First-principles data

## single Ir atom adsorbed on the Ru(0001) surface at a biaxial tensile strain of 1.5%
r²SCAN+rVV10 results
nearest-neighbour distance to Ru at the saddle point for the most facile hop: 2.36 Å
Δz from the clean surface's topmost atom, at the saddle point of the hop with the lowest activation energy: 1.79 Å
Bader charge at the transition state for the most favourable hop: -0.36 e
magnitude of the Hirshfeld atomic spin population N↑ − N↓ of the adatom at the easiest hop's saddle point: 0.96 μ_B